Cr(100) (Im3̄m) on ZrSe₃(001) (P2₁/m); r²SCAN+rVV10 (remark: this method failed a lab check: work of separation); separation work 1.89 J m⁻²
ThCl₄(101) (I4₁/amd) on CuAlO₂(011̄2) (R3̄m); r²SCAN+rVV10; separation work 0.60 J m⁻²; shortest interatomic distance across the interface 2.41 angstrom; interfacial dipole energy 1.13 eV
Pm-3m ThTe(110) on Pm-3m AuZn(110); r²SCAN+rVV10; separation work 1.92 J m⁻²; shortest interatomic distance across the interface 3.01 angstrom; CPD -2.33 eV
Ba₂OTe(001) (P4/nmm) on HfZrO₄(001) (P2₁) [ferroelectric hafnia (100)]; r²SCAN+rVV10; separation work 0.78 J m⁻²; shortest interatomic distance across the interface 2.82 angstrom; interfacial dipole energy -1.54 eV
Nb(110)–PbO(001) interface; r²SCAN+rVV10 (remark: this method failed its lab check); ideal work of separation (W_sep) 0.80 J m⁻²; interfacial work of adhesion (bounded above by 2γ of the metal) 0.80 J m⁻²; equilibrium wetting angle θ_eq 133 degrees
P63/mmc MgMoN2(10-10) on I-42d CuAlTe2(103); r²SCAN+rVV10; separation work 1.25 J m⁻²; shortest interatomic distance across the interface 2.09 angstrom; interfacial dipole energy -1.85 eV
CdCl₂(0001) (R3̄m) on InSe(0001) (P6̄m2); r²SCAN+rVV10; separation work 0.23 J m⁻²; shortest interatomic distance across the interface 3.81 angstrom; interfacial dipole energy 0.01 eV
Pbcn CaNb2O6(010) on R-3c Al2O3(01-12); r²SCAN+rVV10; separation work 2.21 J m⁻²; shortest interatomic distance across the interface 1.82 angstrom; interfacial dipole energy -0.38 eV
C(0001) (P6₃/mmc) on SrTl(111) (Pm3̄m); r²SCAN+rVV10; separation work 0.60 J m⁻²; shortest interatomic distance across the interface 2.82 angstrom; CPD 1.87 eV
TeO₂(110) (P4₁2₁2) on La₂O₃(0001) (P3̄m1); r²SCAN+rVV10; separation work 0.70 J m⁻²; shortest interatomic distance across the interface 2.03 angstrom; interfacial dipole energy 0.34 eV
TaRu(110) (P4/mmm) on CrSb(101̄1) (P6₃/mmc); r²SCAN+rVV10; separation work 2.81 J m⁻²; shortest interatomic distance across the interface 2.51 angstrom; CPD 1.01 eV
BaMg₂As₂(0001) (P3̄m1) on La₃TaO₇(110) (Cmcm); r²SCAN+rVV10; separation work 1.48 J m⁻²; shortest interatomic distance across the interface 1.92 angstrom; interfacial dipole energy 2.34 eV
SrS₂(112) (I4/mcm) on Cu₃TaTe₄(110) (P4̄3m); r²SCAN+rVV10; separation work 0.88 J m⁻²; shortest interatomic distance across the interface 2.33 angstrom; interfacial dipole energy -0.86 eV
TiSi(110) (Pnma) on YCrO₃(100) (Pnma); r²SCAN+rVV10 (remark: this method failed a lab check: work of separation); separation work 2.40 J m⁻²
Hf₂Ge(112) (I4/mcm) on TiS₃(101̄) (P2₁/m); r²SCAN+rVV10 (remark: this method failed a lab check: work of separation); separation work 3.29 J m⁻²
CuAu₃(111) (Pm3̄m) on Pd₅B₂(100) (C2/c); r²SCAN+rVV10; separation work 2.75 J m⁻²; shortest interatomic distance across the interface 2.58 angstrom